First-principles data

- Pb2Mg2S3Se (R-3m), on the lattice of Pb2Cd2S3Se: HSE06 computed smallest valence-to-conduction band gap at the same k-point 1.615 eV
- tetragonal ordered NaBr0.2I0.8 (I4/mmm): PBEsol CBM effective mass 0.27 mₑ
- rhombohedral ordered Sc0.5In0.5N (R-3m), at 9 GPa: PET-OMAD-S (machine-learned potential) atomic volume 11.3 A^3/atom
- hexagonal NaBeAs (P-6m2): mBEEF E_f -0.50 eV atom⁻¹
- monoclinic RbKAuAs (P2_1/m), (010) in-plane biaxial strain of -1.5%: PBEsol lowest Γ-point phonon frequency excluding acoustic modes (imaginary reported as negative) 41.88 cm-1
- trigonal GaAl2P2As (P3m1), (0001) in-plane biaxial strain of +1.5%: HSE06 computed smallest valence-to-conduction band gap at the same k-point 2.261 eV
- tetragonal CrPt (P4/mmm): r2SCAN-L (remark: not the ground state) DOS near EF (about ±0.2 eV) 1.054 states/eV per atom, average band velocity magnitude at EF 3.827 10⁵ m/s, spin polarization P close to the Fermi level 35.05 %, largest atomic spin magnetic moment 1.149 Bohr magnetons [lab value: CrPt (CuAu (L1_0) type, P4/mmm): ordered moment 2.24 μB (for Cr, 298 K, neutron diffraction)]
- orthorhombic In5NP3As (Imm2), uniaxial strain ε = -3% along [100]: r2SCAN+D3(BJ) strain energy 6.724 meV/atom, tension-positive uniaxial stress -3.062 GPa